Relaxed structures from a DFT study of Zn on Hf's site near the interface of amorphous HfO2 on amorphous InGaZn4O7

They can include metastable forms and reference structures, such as a clean host or a free molecule. Learned potentials proposed many of the starting structures, and made any amorphous part.

A periodic cell (Ga22Hf79In22O314Zn89, charge -1, net moment 1 μB), relaxed in HSE06:
526
Lattice="11 11 0 -11 11 0 0 0 26.5684" pbc="T T T"
O -6.595 8.634 0.054
O 4.582 8.658 0.358
O -0.07 18.165 0.548
O 3.035 6.593 0.613
O 0.031 7.149 0.559
O 2.953 17.483 0.62
In 1.438 2.545 0.841
O -4.202 8.99 0.863
O -1.25 9.504 0.883
In 1.495 13.539 0.851
O -1.423 20.542 0.862
Zn 0.053 21.825 0.994
Zn -3.646 7.128 1.089
Zn 0.21 10.789 1.056
Zn -3.622 17.936 1.115
O 6.611 8.716 1.185
O -4.824 5.586 1.313
Zn -8.167 8.41 1.301
O -4.863 16.459 1.321
O 1.39 4.52 1.446
O -9.185 10 1.363
Zn -5.079 12.763 1.365
Zn 5.863 12.881 1.445
Zn 2.875 8.373 1.494
In -2.986 10.513 1.534
In 7.748 10.512 1.496
O -5.875 10.972 1.459
O 1.285 15.506 1.452
O 1.894 9.977 1.574
O 5.267 11.062 1.785
Zn 4.402 17.02 1.926
O -0.158 1.609 2.005
Zn 4.41 6.053 1.972
O -0.102 12.592 2.025
Zn -7.718 11.075 2.109
Zn -0.804 7.913 2.182
Zn 3.359 11.097 2.188
O 7.793 12.468 2.202
Zn -0.862 18.986 2.165
O -3.149 12.416 2.273
Zn -5.46 9.203 2.416
O -8.412 12.864 2.464
O 2.643 12.899 2.484
O -5.576 14.113 2.624
O 5.376 14.326 2.63
Ga -1.731 2.357 2.741
O -2.112 4.129 2.701
Zn -4.081 4.423 2.708
Zn 5.43 9.149 2.729
O -2.112 15.104 2.686
Zn -4.102 15.298 2.712
O -2.555 7.244 2.774
O -6.767 7.863 2.762
Ga -1.676 13.351 2.756
O -2.548 18.204 2.777
O 4.167 7.758 2.987
Zn 1.479 5.168 3.211
Zn 1.473 16.194 3.207
O -3.966 9.962 3.546
O 3.467 5.364 3.624
O 7.094 9.972 3.599
O 3.442 16.499 3.623
Zn 0.954 1.843 3.709
O 0.112 6.494 3.677
Zn 1.002 12.847 3.726
In -7.279 14.184 3.714
O 0.111 17.481 3.701
In 3.722 14.262 3.761
O -0.753 9.162 3.931
O -0.715 20.154 3.915
O -7.044 10.58 3.968
In -1.955 5.706 4.134
O 3.992 10.527 4.068
In -1.96 16.675 4.124
Zn 5.782 11.292 4.327
O 1.694 3.52 4.428
Zn 8.221 8.639 4.396
Zn -2.813 8.654 4.38
Zn -5.248 11.226 4.378
O 1.723 14.55 4.439
O -1.081 1.865 4.484
O -1.033 12.872 4.499
Ga 3.713 18.183 4.453
O -3.91 4.897 4.643
O -3.922 15.854 4.623
O 2.208 19.348 4.63
Ga 3.576 6.979 4.673
O 2.156 8.327 4.655
Zn -0.869 10.937 4.722
Zn 10.106 10.929 4.704
Ga 0.373 7.942 4.798
Ga 0.415 18.929 4.79
O 5.002 13.092 5.039
O -9.735 11.316 5.102
O 1.277 11.3 5.105
O -6.03 13.064 5.063
Ga 2.719 10.002 5.202
Ga -8.267 10.059 5.172
Zn -4.676 14.354 5.496
Zn 6.348 14.385 5.498
O -2.724 7.203 5.668
O -5.942 7.433 5.658
O 5.027 7.364 5.75
O -2.739 18.178 5.66
Zn 1.034 4.669 5.905
O -0.967 4.958 5.87
Zn 0.986 15.651 5.936
O -1.006 15.929 5.876
Zn -1.452 3.055 6.082
Zn -4.49 6.165 6.09
O -2.089 10.444 6.135
O 8.911 10.44 6.135
Zn -1.46 14.032 6.1
Zn -4.486 17.133 6.075
O 2.389 6.068 6.26
O -4.981 10.86 6.367
O 6.007 10.854 6.358
O 2.227 17.005 6.473
O 0.068 7.916 6.604
O 0.033 18.931 6.578
Ga 1.178 1.35 6.658
Ga 1.184 12.324 6.667
O 7.752 13.43 6.738
Zn -5.653 9.006 6.767
Zn 5.363 8.986 6.753
Zn -6.348 12.281 6.789
Zn 4.668 12.289 6.763
O -3.251 13.421 6.75
O 0.435 2.985 6.928
O 3.281 9.485 6.92
O -7.64 9.627 6.873
Ga 7.669 11.513 6.941
O 0.432 13.951 6.942
O -5.641 15.509 6.906
O 5.345 15.537 6.903
Ga -3.325 11.514 6.954
In -1.553 6.563 7.331
In -1.558 17.558 7.319
Zn -0.837 9.557 7.372
O 2.855 12.117 7.416
O -8.169 12.185 7.447
Zn -0.83 20.567 7.375
Zn 3.714 5.302 7.509
Zn 3.672 16.267 7.514
Zn 2.002 7.668 7.558
O 0.15 0.267 7.736
O 0.152 11.248 7.744
Zn 1.847 18.511 7.684
O -3.38 5.536 7.999
O -3.367 16.526 8.004
O -4.678 8.341 8.369
O 6.34 8.351 8.368
In -4.417 14.658 8.427
In 6.571 14.666 8.428
Ga 2.655 10.45 8.497
Ga -8.342 10.452 8.471
O -5.757 13.022 8.511
O 5.243 13.022 8.496
Zn 0.635 3.89 8.721
O -0.338 5.568 8.743
Zn 0.644 14.886 8.726
O -0.305 16.59 8.73
O 3.498 6.89 8.845
O -1.63 8.387 8.758
O -3.312 11.255 8.761
O 7.692 11.263 8.751
O -1.608 19.389 8.765
O 1.475 20.053 8.844
O 2.6 4.157 8.915
O 1.476 9.063 8.887
O 2.605 15.119 8.95
O 3.491 17.877 8.912
Zn 3.33 13.338 9.223
Zn -7.685 13.358 9.21
Ga 0.258 0.916 9.46
Zn -6.382 8.348 9.485
Zn 4.632 8.351 9.487
Ga 0.253 11.915 9.464
In -4.267 6.458 9.627
O -6.81 10.246 9.609
O 4.194 10.25 9.615
Zn -5.267 11.539 9.627
Zn 5.744 11.534 9.616
In -4.261 17.468 9.615
O -0.297 2.586 9.822
In -3.318 9.341 9.813
In 7.705 9.345 9.81
O 2.053 11.773 9.849
O -0.313 13.584 9.817
O -8.951 11.743 9.856
O -5.646 15.908 10.04
O 5.362 15.888 10.046
In -0.088 8.931 10.287
In -0.06 19.943 10.305
O -0.884 10.868 10.396
O 10.12 10.874 10.395
Zn -2.749 12.35 10.442
Zn 8.26 12.356 10.434
O -3.639 14.121 10.405
O 7.375 14.124 10.402
In 3.308 5.521 10.461
Ga -0.735 5.919 10.474
In 3.316 16.488 10.484
Ga -0.723 16.927 10.463
O -2.579 6.116 10.894
O -4.945 7.983 10.873
O 6.088 8.005 10.866
O -2.569 17.119 10.876
O -6.935 13.096 11.042
O 0.489 7.132 11.092
O -4.105 10.983 11.101
O 6.914 10.989 11.094
O 4.091 13.084 11.053
O 0.518 18.127 11.079
Zn 5.584 14.343 11.38
Zn -5.44 14.356 11.363
O -2.083 8.867 11.492
In -7.667 10.972 11.54
In 3.334 10.988 11.548
O -2.058 19.868 11.495
Zn -2.579 4.266 11.647
Zn -2.576 15.267 11.628
O -0.577 4.554 11.721
O -0.579 15.556 11.705
Zn -0.242 2.626 11.781
Zn -0.235 13.629 11.776
O -9.4 9.792 11.938
O 3.704 6.995 11.974
O 1.594 9.835 11.951
O 2.319 4.622 12.098
O 2.295 15.603 12.095
O 3.715 17.897 12.106
Zn 2.041 7.982 12.162
Zn -1.577 10.616 12.249
Zn 9.416 10.623 12.247
Zn 2.056 18.942 12.187
O -1.921 12.597 12.296
O 9.076 12.603 12.303
Zn -8.262 13.671 12.397
Zn 2.756 13.677 12.407
Zn -2.696 18.384 12.544
Zn -2.692 7.388 12.566
Ga -5.832 7.944 12.595
Ga 5.164 7.965 12.574
O -6.286 9.73 12.594
O 4.723 9.758 12.594
Zn 6.376 10.806 12.945
O 1.018 1.83 12.971
Zn -4.629 10.781 12.954
O 1.026 12.843 12.971
Zn 0.546 5.466 13.084
Zn 0.528 16.462 13.085
O -5.863 15.011 13.173
O 5.147 15.022 13.176
O -4.451 7.032 13.44
O 6.543 7.028 13.409
O -7.273 11.929 13.452
O 3.723 11.953 13.465
O -2.826 15.096 13.549
O -2.818 4.107 13.569
Zn 3.478 16.125 13.634
Zn 3.463 5.054 13.676
Zn -9.941 10.851 13.694
Zn 1.047 10.864 13.701
O 1.407 7.128 13.774
O -4.461 12.616 13.789
O 6.546 12.636 13.785
O 1.39 18.122 13.801
O -1.438 6.659 13.896
O -0.797 9.965 13.88
Ga -2.732 13.27 13.867
Ga 8.278 13.282 13.883
O -1.428 17.638 13.859
O -0.79 20.975 13.88
Zn -4.507 5.088 13.994
Zn -4.513 16.086 13.966
O -3.824 9.594 14.292
O 7.168 9.604 14.273
Zn -0.266 19.118 14.347
O 2.935 3.173 14.402
Zn -0.243 8.121 14.352
O 2.959 14.21 14.408
O -0.07 4.272 14.643
Zn -6.919 10.26 14.623
Zn 4.074 10.265 14.606
O -0.081 15.256 14.635
O -6.482 8.206 14.741
O 4.518 8.187 14.697
Hf -6.199 13.226 14.682
Hf 4.809 13.248 14.684
O -8.804 9.723 14.903
O 2.19 9.721 14.899
Hf 1.11 2.675 14.99
Hf 1.139 13.693 14.981
O -1.696 12.519 15.183
O 9.336 12.546 15.19
Hf -1.727 16.254 15.346
Hf -1.715 5.261 15.373
Hf 2.584 7.707 15.427
Hf -2.249 10.321 15.387
Hf 8.746 10.334 15.363
Hf 2.58 18.722 15.445
O 3.091 5.744 15.458
Hf -4.486 7.849 15.548
Hf 6.511 7.844 15.515
O 3.104 16.764 15.455
O -3.725 5.896 15.628
O -10.021 11.834 15.587
O 0.984 11.857 15.588
O -3.734 16.888 15.6
O -6.224 11.691 16.023
O 4.771 11.693 16.013
O -5.921 14.758 16.036
O 5.105 14.774 16.05
O -2.496 19.328 16.031
O -2.523 8.349 16.129
O -2.798 3.759 16.247
O 0.657 7.922 16.166
O -2.807 14.752 16.22
O 0.644 18.992 16.17
O 7.529 11.489 16.502
O -0.725 9.985 16.61
O -3.453 11.455 16.56
O -0.779 21.017 16.648
O 1.82 3.288 16.804
O 1.822 14.32 16.802
Hf -9.71 10.274 16.87
Hf 1.326 10.281 16.869
O -5.6 6.589 17.027
O 5.397 6.578 17.004
O -5.126 9.115 17.015
O 5.888 9.11 16.981
Hf 3.375 4.604 17.141
O -1.176 6.033 17.149
Hf 3.383 15.63 17.13
O -1.165 17.029 17.113
O -8.106 8.775 17.215
O 2.917 8.77 17.182
Hf -2.265 13.067 17.226
Hf 8.726 13.061 17.252
Hf -4.394 4.718 17.39
Hf -4.405 15.702 17.369
Hf -0.882 8.04 17.484
Hf -0.93 19.035 17.456
Hf 5.864 11.072 17.643
Hf -5.144 11.082 17.681
O -0.739 3.523 18.061
O -9.072 11.688 18.083
O 1.955 11.717 18.063
O -0.755 14.509 18.055
Hf -6.517 7.939 18.202
Hf 4.484 7.918 18.184
O -0.819 1.059 18.296
O 2.991 6.226 18.301
O -0.842 12.028 18.289
O -3.758 13.847 18.323
O 7.247 13.877 18.346
O 2.983 17.232 18.31
Hf 0.907 2.304 18.527
Hf 0.907 13.31 18.509
O -6.114 15.252 18.498
O 4.891 15.283 18.503
O 0.344 9.407 18.645
O -3.31 16.762 18.706
O 0.257 20.4 18.688
O -3.312 5.814 18.762
O 8.646 8.67 18.784
O -2.233 8.67 18.93
O 4.734 9.883 18.933
O -6.25 9.887 18.977
O -3.503 11.291 19.022
O 7.551 11.317 18.953
O 2.333 3.815 19.19
Hf -1.443 5.079 19.202
O -5.909 12.492 19.221
O 5.099 12.493 19.177
O 2.326 14.81 19.191
Hf -1.45 16.096 19.185
O 0.326 6.887 19.342
O 0.314 17.868 19.338
Hf 9.405 10.56 19.537
Hf -1.638 10.615 19.585
O -5.349 7.428 19.838
O 5.664 7.469 19.822
Hf 1.877 5.698 20.074
Hf -6.816 14.236 20.109
Hf 4.195 14.24 20.085
Hf 1.853 16.686 20.074
Hf -3.32 7.675 20.296
Hf 7.694 7.756 20.308
Hf 7.217 12.938 20.331
Hf -3.794 12.996 20.325
O -2.337 3.599 20.367
Hf 1.078 8.777 20.376
O -2.347 14.639 20.375
Hf 1.084 19.771 20.392
O 0.65 2.018 20.537
O 2.368 10.346 20.532
Hf 4.324 10.995 20.49
O 0.626 13.001 20.507
O 2.796 7.604 20.556
O -8.57 10.29 20.567
Hf -6.627 10.973 20.57
O 2.78 18.561 20.611
O -0.04 4.687 20.73
O -0.055 15.676 20.726
O -2.011 12.142 20.845
O -1.995 6.393 20.938
O 8.997 12.063 20.854
O -2.015 17.412 20.911
O 8.651 9.38 21.138
O -0.128 10.346 21.054
O 3.326 12.685 21.144
O -5.099 14.434 21.107
O 5.895 14.367 21.122
O -0.033 21.386 21.082
O 3.582 5.005 21.167
O -7.664 12.659 21.199
O 3.558 15.97 21.2
O -2.632 9.52 21.296
O 6.157 11.419 21.358
O -4.823 11.526 21.433
Hf -0.997 2.706 21.581
Hf 4.721 7.488 21.649
Hf -0.976 13.755 21.565
Hf -6.284 7.386 21.678
Hf -9.421 11.684 21.842
Hf 1.586 11.735 21.843
O -6.242 9.437 21.885
O 4.537 9.522 21.936
O -0.027 7.997 22.089
O 6.702 8.21 22.133
O -0.014 19.016 22.081
O -4.254 7.976 22.157
O 1.422 5.995 22.297
O 1.394 16.959 22.302
Hf -0.73 5.887 22.445
Hf -0.782 16.921 22.455
O -5.208 5.881 22.623
O 5.824 5.986 22.566
O 7.864 13.523 22.649
Hf -4.354 10.034 22.697
O -3.16 13.557 22.654
Hf 9.795 9.891 22.792
O -0.163 1.185 22.942
Hf -1.064 9.867 22.869
O 1.677 14.239 22.929
O -9.258 9.725 23.043
O 1.602 9.764 22.988
Hf 6.205 10.197 22.978
O -0.151 12.16 22.956
Hf 6.52 15.047 22.976
Hf -4.428 15.129 22.954
O 1.817 3.378 23.063
Hf 2.897 15.662 23.133
O -0.665 3.935 23.184
Hf 3.038 4.81 23.154
O -0.724 14.97 23.191
O 3.557 7.237 23.28
O -2.731 16.529 23.431
O 3.58 18.297 23.36
O -2.683 5.48 23.457
Hf 1.564 7.743 23.493
O 8.121 10.829 23.489
Hf 1.54 18.725 23.481
O -2.682 10.892 23.564
O -6.335 14.556 23.634
O 4.584 14.56 23.656
O -2.123 8.276 23.805
O -8.702 12.045 23.797
O 2.42 12.02 23.76
O -2.174 19.278 23.77
Hf 7.085 7.157 24.037
Hf -3.843 7.076 24.087
O 5.644 11.841 24.054
O -5.257 11.608 24.207
Hf 0.58 2.506 24.473
O 0.032 6.741 24.518
O 5.698 8.72 24.474
O -4.881 8.91 24.475
Hf 0.498 13.507 24.501
O -0.062 17.741 24.478
Hf -3.256 12.528 24.619
Hf 7.748 12.485 24.647
O -0.236 20.691 24.698
O -0.151 9.645 24.764
Hf -6.962 12.926 24.81
O 2.419 16.715 24.828
Zn -1.842 4.128 24.876
O 2.551 5.798 24.874
Hf 4.058 12.934 24.916
O -3.812 14.595 24.942
Zn -1.887 15.183 24.886
Hf -9.17 10.444 25.02
Hf 1.883 10.511 24.985
O 7.166 14.551 24.953
O -1.473 2.105 25.092
O -1.473 13.123 25.1
O -5.375 6.147 25.24
O 5.616 6.083 25.201
O 2.345 8.535 25.242
O 2.123 19.408 25.311
Hf -7.084 7.153 25.438
Hf 4.098 7.363 25.415
O 2.426 2.918 25.63
O 2.338 13.981 25.569
Hf -1.173 19.139 25.623
O 0.033 4.13 25.742
Hf -1.116 8.095 25.662
O -7.326 11.047 25.692
O -0.063 15.161 25.732
O -2.769 6.985 25.914
O 3.611 11.163 25.86
O -2.861 18.091 25.897
O 0.796 0.916 26.04
Hf -5.432 10.213 25.999
O 0.811 11.915 26.05
O 7.138 11.305 26.213
Zn -5.134 15.391 26.216
Zn 5.935 15.446 26.246
Zn 5.372 10.342 26.306
O -3.725 11.424 26.304
O -5.885 13.585 26.335
Hf 1.181 5.683 26.377
O 5.069 13.709 26.436
Hf 1.062 16.679 26.383
